Computed values

| Crystal | Space group | Case | Theory | Remark | Result | experimental value |
|---|---|---|---|---|---|---|
| AlNb4C3 | P63/mmc | - | DFT (PBEsol) | - | calculated band gap 0.00 eV | band gap = 0 eV (Ti4AlN3 type, metallic, no gap) |
| Y5Si4 | Cmce | - | r2SCAN meta-GGA | - | volume 23.8 Å³ per atom | - |
| Hg7PtAs16 | P-1 | - | r2SCAN+rVV10 | - | net moment 0.00 μB per atom | - |
| MnK4F6 | R-3c | - | r2SCAN+U | - | density 2.89 g/cm³; energy above competing phases 8 meV/atom | - |
| InYS3 | P21/m | V_S^{0} | HSE06+D3 | - | change of the net moment by a vacancy 0.00 μB | - |
| BiRhSe | P213 | - | r2SCAN+rVV10 | - | net moment 0.00 μB per atom | - |
| Au7Cu5(4 0 -1) | C2/m | - | r2SCAN meta-GGA | - | work function 4.85 eV | - |
| In2MgAc | Pnma | - | r2SCAN meta-GGA | - | energy of formation -0.51 eV per atom | - |
| Au5AgSi | P4/mmm | - | r2SCAN meta-GGA | - | calculated band gap 0.00 eV | - |
| PdTcHf2 | Fm-3m | - | r2SCAN meta-GGA | - | bulk modulus 182 GPa | - |
| V2TaC | Cm | - | r2SCAN meta-GGA | - | density 9.52 g/cm³; energy above competing phases 183 meV/atom; cohesive energy 6.54 eV/atom; states at Fermi level 0.62 per eV per atom | - |
| GeMoO4 | I41md | - | r2SCAN+U | - | density 6.16 g/cm³; energy above competing phases 32 meV/atom | - |
| Sr3PtP4 | Immm | - | DFT (PBEsol) | - | volume 23.6 Å³ per atom | - |
| NbBi3O7 | C2221 | - | a search for surface states (r2SCAN) | may differ on a face or cut of like energy | calculated reach of empty surface states into the gap 0.00 eV; calculated reach of filled surface states into the gap 0.06 eV; calculated part of the gap that surface states fill 0.06 eV | - |
| NiNbAs(2 1 0) | Pnma | no spin | r2SCAN+rVV10 | - | surface energy 1.80 J/m² | - |
| Nb2Se | C2/m | - | r2SCAN meta-GGA | - | net moment 0.00 μB per atom | - |